Simulation summary

Within r2SCAN+U, the (001) surface of Ca₄V₂O₉ (P2₁/m, No. 11) is found to have an ionisation energy of 5.10 eV.

Within r2SCAN, the (101̄7) surface of Al₃ReO₆ (R3̄, No. 148) is found to have an ionisation energy of 4.69 eV.

Within r2SCAN, the (101̄1) surface of MgBeC (P6₃/mmc, No. 194) is found to have an ionisation energy of 2.99 eV.

Within r2SCAN, the (013) surface of K2UW2O10 (Pnma) is found to have an ionisation energy of 6.51 eV.

Within r2SCAN+rVV10, the (100) surface of Ag₂HgSnTe₂S₂ (C2, No. 5) is found to have an ionisation energy of 5.12 eV.

Within r2SCAN, the (010) surface of InGaF4 (Pnma) is found to have an ionisation energy of 4.88 eV.

The (001) surface of Li6Nb2O7 (P-1) was studied in r2SCAN, where its ionisation energy equals 1.64 eV.

Within r2SCAN, the (001) surface of Hg₂GeO₄ (Fddd, No. 70) is found to have an ionisation energy of 7.25 eV.